Computed values

Pt$_{4}$Co$_{4}$Ga (I4/mmm)
functional: MACE-MPA-0 (machine-learned potential)
shear modulus (Hill average): 91.12 GPa
Young's modulus (Hill average): 239.4 GPa
elastic constant C11: 329.0 GPa
elastic constant C12: 127.1 GPa
elastic constant C13: 177.6 GPa
elastic constant C33: 307.7 GPa

GdPdGe (P$\bar{6}$2m)
functional: DFT (PBEsol)
remark: without LO-TO splitting
top optical phonon: 197 cm⁻¹

Rb$_{2}$PdS$_{2}$ (Cmc2$_{1}$)
functional: PET-OMat-S (machine-learned potential)
volume: 28.0 Å³ per atom

Ca$_{2}$Ni$_{2}$Cu (Immm)
functional: DFT (PBEsol)
energy of formation: -0.13 eV per atom

Mo$_{3}$Co$_{4}$Ni$_{5}$ (P4/mmm), uniaxially strained by -0.75% along [110]
functional: EAM (force field)
uniaxial stress, positive in tension: 0.152 GPa

TiW2TaC4 (C2/m)
functional: SOGGA
density of states within about 0.2 eV of the Fermi level: 0.272 states/eV per atom

magnesium metasilicate (MgSiO$_{3}$) (P2$_{1}$/c), +3% (100) biaxial strain
functional: r2SCAN+D3(BJ)
calculated band gap: 5.55 eV
lab value: unstrained MgSiO3 (enstatite, Pbca): band gap = 8.8 eV (300 K, normal-incidence specular reflectance)

V$_{3}$Hf$_{4}$Ga (Pmmm)
functional: hybrid DFT (HSE06)
net moment: 1.00 μB per atom

Pd$_{7}$PbP$_{2}$ (I4/mmm)
functional: AM05
remark: doubtful: it includes the strain energy of another functional's geometry
energy of formation: -0.43 eV per atom

AGSe (AgGaSe$_{2}$) (P4$_{2}$/m)
functional: hybrid DFT (HSE06)
elastic constant C33: 39.93 GPa
elastic constant C44: 1.71 GPa
Poisson's ratio (Hill average): 0.229
longitudinal speed of sound in a polycrystal: 1.639 km/s
transverse speed of sound in a polycrystal: 0.972 km/s
elastic Debye temperature: 98.47 K
lab value: AgGaSe2 (chalcopyrite, I-42d): Debye temperature = 156 K

C10H6F6N2O2 (P-1), at 4 GPa
functional: rVV10
hole mass (harmonic mean over directions): 2.855 m_e

cubic perovskite TlNiF$_{3}$ (Pm$\bar{3}$m), -2% (110) biaxial strain
functional: DFT (PBEsol)
volume: 13.0 Å³ per atom

ZnBe$_{4}$S$_{2}$Se$_{3}$ (I$\bar{4}$m2)
functional: DFT (r2SCAN)
energy of formation: -0.99 eV per atom

Ir$_{3}$Ni$_{2}$Cu (P4mm)
functional: PET-OMat-S (machine-learned potential)
remark: without LO-TO splitting
top optical phonon: 257 cm⁻¹

LuCu$_{2}$Al$_{3}$ (P6/mmm)
functional: DFT (PBEsol)
density of states within about 0.2 eV of the Fermi level: 0.270 states/eV per atom
shear modulus (Hill average): 77.48 GPa
Young's modulus (Hill average): 188.2 GPa
elastic constant C11: 199.8 GPa
elastic constant C12: 52.22 GPa
elastic constant C13: 64.56 GPa

TaTi$_{3}$Bi$_{2}$P$_{2}$ (P3m1)
functional: r2SCAN+rVV10
energy of formation: -0.71 eV per atom

Pt7Cu (Fm-3m), +1% biaxial strain in the (001) plane
functional: MEAM (force field)
energy relative to the unstrained cell: 1.997 meV/atom
mean in-plane stress, positive in tension: 2.113 GPa

LaRuC2 (P41)
functional: PBEsol+DMFT
largest lasting moment of a d shell in the paramagnet: 0.130 μB
largest instantaneous moment of a d shell: 1.544 μB
mass enhancement of the quasiparticles: 1.134

Sc$_{3}$Cu$_{2}$Hg (P4/mmm)
functional: DFT (r2SCAN)
volume: 18.4 Å³ per atom

V$_{4}$IrNi$_{3}$ (R$\bar{3}$m), at 4.5 gigapascals
functional: DFT (r2SCAN)
remark: doubtful
net moment: 0.30 μB per atom

Ti4RuAu (P4/mmm)
functional: MACE-MPA-0 (machine-learned potential)
lowest optical phonon at the zone centre (negative if imaginary): 76.12 cm⁻¹

ZnB₂O₄ (I4/m, tetragonal)
functional: MACE-MPA-0 (machine-learned potential)
bulk modulus: 42 GPa

inverse spinel Mg2TiO4 (Imma), -1.5% biaxial strain in the (001) plane
functional: PET-MAD-S 1.6 (machine-learned potential)
volume: 10.6 Å³ per atom

GdScCu$_{4}$ (Pnnm)
functional: SevenNet-l3i5 (machine-learned potential)
bulk modulus: 89 GPa

Y$_{3}$Tl (Pm$\bar{3}$m), +1.5% biaxial strain in (111), no Poisson relaxation
functional: OFR2
density of states within about 0.2 eV of the Fermi level: 1.553 states/eV per atom
mean Fermi velocity: 2.165 10⁵ m/s
energy relative to the unstrained cell: 4.393 meV/atom
mean in-plane stress, positive in tension: 1.690 GPa

Cu3CoPt2Ni2 (Pmmm)
functional: DFT (PBEsol)
net moment: 0.39 μB per atom

In2Al6AsPSb6 (Cm), -4.5% biaxial strain in the (001) plane
functional: DFT (PBEsol)
volume: 26.8 Å³ per atom

CrPd9Au2 (I4/mmm)
functional: DFT (LDA)
remark: doubtful
net moment: 0.26 μB per atom

Cu$_{2}$InAlO$_{4}$ (P2/m), -1% (100) biaxial strain
functional: r2SCAN+D4
mean electron mass: 0.58 electron masses

Ag3CoCu6Al2 (Cm), on the lattice of Ru3CoCu6Al2
functional: r2SCAN+rVV10
density of states within about 0.4 eV of the Fermi level: 0.319 states/eV per atom
spin polarisation near the Fermi level: -11.63 %
largest spin moment on one atom: 1.898 μB

C$_{4}$Cl$_{3}$CoO$_{4}$Ge (R3), at 2 gigapascals
functional: rVV10
remark: without LO-TO splitting
top optical phonon: 2093 cm⁻¹

Ca$_{6}$SnSiNF (F$\bar{4}$3m)
functional: vdW-DF3-opt1
remark: doubtful: the gap is so narrow that the bands may be crossed or inverted
calculated band gap: 0.08 eV